Simulation summary

formula & space group & observed & functional & result \\
\hline
Na2CuAuH6 & #139 & - & r2SCAN & volumetric mass density 5.14 g cm⁻³; energy relative to competing phases 58 meV atom⁻¹; atomization energy per atom 2.45 eV per atom \\
CdZnP2S6 & #146 & - & r²SCAN+rVV10 & volumetric mass density 3.46 g cm⁻³; energy relative to competing phases 2 meV atom⁻¹; atomization energy per atom 3.39 eV per atom \\
Cu2ZrBr6 & R-3 & - & r²SCAN+rVV10 & volumetric mass density 4.81 g cm⁻³; energy relative to competing phases 33 meV atom⁻¹; atomization energy per atom 3.56 eV per atom \\
AgI & #160 & AgI (phase not stated): density = 5.68 g/cm³ (298 K), cohesive energy = 108.5 kcal/mol (298 K) & r2SCAN & volumetric mass density 6.45 g cm⁻³; energy relative to competing phases 46 meV atom⁻¹; atomization energy per atom 2.33 eV per atom \\
ZnSi2C4 & #166 & - & r2SCAN & volumetric mass density 2.02 g cm⁻³; energy relative to competing phases 960 meV atom⁻¹; atomization energy per atom 5.11 eV per atom \\
RbNa(IO3)2 & #146 & - & r2SCAN & volumetric mass density 4.31 g cm⁻³; atomization energy per atom 3.10 eV per atom \\
MgTeO4 & #14 & - & r2SCAN & volumetric mass density 5.36 g cm⁻³; energy relative to competing phases -62 meV atom⁻¹; atomization energy per atom 4.33 eV per atom \\
HgCdGeTe4 & #82 & - & r²SCAN+rVV10 & volumetric mass density 6.51 g cm⁻³; energy relative to competing phases -1 meV atom⁻¹; atomization energy per atom 2.53 eV per atom \\